r²SCAN+SOC predicts that the Nb2S (100) surface [C2/m, no. 12] (d_slab = 6.8 Å) (remark: doubtful: it includes the strain energy of another functional's geometry) has a surface energy of 1.10 J/m2.

r²SCAN gives ZrNb4VIr2 [P-4m2, no. 115] a volume of 16.9 Å³/atom.